Calculated properties

| Compound | Symmetry | System | Functional | Result | measured |
|---|---|---|---|---|---|
| monoclinic ZrHfS$_2$Te$_2$ | Pm, no. 6 | neutral missing Zr atom, 24-atom cell | r²SCAN+D3(BJ) | density of states within about 0.4 eV of the Fermi energy 0.319 states/eV per atom | - |
| Mn | Fm-3m | - | LDA | density of states within about 0.4 eV of the Fermi energy 1.393 states/eV per atom; G$_{Hill}$ 146.4 GPa; E$_{Hill}$ 385.0 GPa; C$_{11}$ 474.9 GPa; C$_{12}$ 283.0 GPa; C$_{44}$ 194.3 GPa | Mn (α, I-43m): shear modulus = 79.5 GPa, Young's modulus = 198 GPa |
| orthorhombic Al$_3$Ni | Cmmm, no. 65 | Cd-for-Al substitution (next to 10 Al and 2 Ni), 1 in 24 | r²SCAN | density of states within about 0.4 eV of the Fermi energy 0.411 states/eV per atom | - |
| Si3CGe2 | P3m1 | neutral Cu interstitial, 24-atom cell | GFN1-xTB (tight binding) | density of states within about 0.4 eV of the Fermi energy 0.175 states/eV per atom | - |
| cubic AuNb$_3$ | Pm$\bar{3}$n, no. 223 | - | GGA-PBE | density of states within about 0.4 eV of the Fermi energy 1.180 states/eV per atom | - |
| trigonal VMoS$_2$Se$_2$ | P3m1, no. 156 | Bi-for-Mo substitution, 1 in 4 | PBE+D3(BJ) | density of states within about 0.4 eV of the Fermi energy 0.535 states/eV per atom; spin polarization near E$_F$ -14.87 %; total magnetic moment per cell 2.522 μB; maximum site-projected spin moment 0.652 μB | - |
| pyrite-type SiP2 | Pa-3 | - | LDA | density of states within about 0.4 eV of the Fermi energy 0.134 states/eV per atom | - |
| AlB2-type YB$_2$ | - | neutral interstitial O atom, 24-atom cell | GGA-PBEsol | density of states within about 0.4 eV of the Fermi energy 0.288 states/eV per atom | - |
| GaAl2As3 | Immm | - | LDA | density of states within about 0.4 eV of the Fermi energy 0.426 states/eV per atom; G$_{Hill}$ 29.01 GPa; E$_{Hill}$ 78.47 GPa; ν (Hill average) 0.352 | - |
| orthorhombic Al$_6$TaTi | Cmmm, no. 65 | neutral missing Al atom (site 2 of 3), 32-atom cell | GGA-PBE | density of states within about 0.4 eV of the Fermi energy 0.437 states/eV per atom | - |
| tetragonal Ti$_3$Hf$_2$N$_5$ | I4/mmm, no. 139 | - | revTPSS | density of states within about 0.4 eV of the Fermi energy 0.382 states/eV per atom | - |
| tetragonal Ta$_2$Si$_3$C$_5$ | I$\bar{4}$m2, no. 119 | N-for-C substitution (site 2 of 3), 20% N | LDA | density of states within about 0.4 eV of the Fermi energy 0.487 states/eV per atom | - |
| cubic Rh$_2$P | Fm$\bar{3}$m, no. 225 | neutral Rh-on-P antisite, 24-atom cell | GGA-PBEsol | density of states within about 0.4 eV of the Fermi energy 0.534 states/eV per atom | - |
| Ni$_3$FeI$_4$Br$_4$ | - | sheet | GGA-PBEsol | density of states within about 0.4 eV of the Fermi energy 0.563 states/eV per atom; spin polarization near E$_F$ -53.15 %; maximum site-projected spin moment 3.373 μB | - |
| orthorhombic SnMg$_6$As | Amm2, no. 38 | Ag-for-Mg substitution (next to 10 Mg and 2 Sn), 8.33% Ag | LDA | density of states within about 0.4 eV of the Fermi energy 0.347 states/eV per atom | - |
| orthorhombic Sn$_2$CuAg$_5$ | Pmm2, no. 25 | - | GGA-PBE | density of states within about 0.4 eV of the Fermi energy 0.275 states/eV per atom | - |